First-principles data

rev-vdW-DF2 run on GeBiSb3Te7 in #156, -0.8% [1-100] uniaxial strain finished: mean transverse strain = 0.250 %
DFT-PBE run on ZnSnO3 in #161, -0.75% [0001] uniaxial strain finished: mean transverse strain = 0.192 %
DFT-PBE run on D022 TaAl3, +1% [001] uniaxial strain finished: mean transverse strain = -0.158 %
DFT (LDA) run on ilmenite CdSnO3, -1.5% [0001] uniaxial strain finished: mean transverse strain = 0.374 %
DFT-PBEsol run on ordered PbHf0.5Ti0.5O3 in #99, -1% [001] uniaxial strain finished: mean transverse strain = 0.250 %
r²SCAN+rVV10 run on SiC in #187, -1% [1-100] uniaxial strain finished: mean transverse strain = 0.179 %
DFT-PBE run on Pt2Si3 in #194, -1% [1-100] uniaxial strain finished: mean transverse strain = 0.396 %
DFT-PBEsol run on Ru2HgSi in #123, -1.2% [110] uniaxial strain finished: mean transverse strain = 0.445 %